Simulation summary

AgPd6Se8 in R-3 / DFT-r2SCAN / nearest-neighbour Pd–Se distance 2.49 Å / nearest-neighbour Ag–Se distance 2.62 Å
SnK2I2Cl2 in C2/m, #12 / r²SCAN+rVV10 / nearest-neighbour Sn–Cl distance 2.75 Å / nearest-neighbour K–Cl distance 3.01 Å / nearest-neighbour Sn–I distance 3.22 Å
CoLa2Si in P21/m, #11 / DFT-r2SCAN / nearest-neighbour Co–Si distance 2.33 Å / nearest-neighbour La–Co distance 2.67 Å
Cd3La4Li in I4/mmm, #139 / DFT-r2SCAN / nearest-neighbour La–Cd distance 3.37 Å / nearest-neighbour Li–La distance 3.41 Å
Co2NbGa in P63/mmc / DFT-r2SCAN / nearest-neighbour spacing d(Co–Co) 2.34 Å / nearest-neighbour Co–Ga distance 2.45 Å / nearest-neighbour Co–Nb distance 2.61 Å
RuTeSe in Fdd2, #43 / DFT-r2SCAN / nearest-neighbour Ru–Se distance 2.50 Å / nearest-neighbour Ru–Te distance 2.60 Å
Cs2CuCl4 in Pnma / r²SCAN+rVV10 / nearest-neighbour Cu–Cl distance 2.22 Å / nearest-neighbour Cs–Cl distance 3.42 Å
Ba2GaSnN in P21/m / r²SCAN+rVV10 / nearest-neighbour Ga–N distance 1.87 Å / nearest-neighbour Ga–Sn distance 2.66 Å / nearest-neighbour Ba–N distance 2.67 Å